First-principles data

compound; space group; system; functional; result
sodium barium tantalum oxide NaBa3Ta2O9; No. 164; -; PBEsol; enthalpy of formation -2.8 eV per atom
intermetallic MoCr4In; No. 216; -; HSE06; cell volume per atom 13 Å³ per atom
BeHgZn2S3Se; No. 8; -; r²SCAN; enthalpy of formation -0.7 eV per atom
GaSCl; No. 38; +1.5% equibiaxial strain in (001); LDA; CBM effective mass 0.35 m0
intermetallic Fe2Pt3Pd7; No. 12; [010], [100] shear strain component = +1.8%; HSE06; calculated energy band gap 0.0 eV
intermetallic Pt3AlNi4; No. 25; -; MGGAC; "density of states N(E) averaged over approximately EF ± 0.2 eV 0.695 states/eV per atom; spin polarization P close to the Fermi level -53.94 %; highest spin moment of any atom 0.937 μB"
intermetallic ZrRuCoGa; No. 129; -; r²SCAN; "density of states N(E) averaged over approximately EF ± 0.4 eV 0.459 states/eV per atom; spin polarization P close to the Fermi level -7.95 %"
tantalum nickel phosphide TaNiP; No. 62; -; PET-OMat-S (machine-learned potential); cell volume per atom 13 Å³ per atom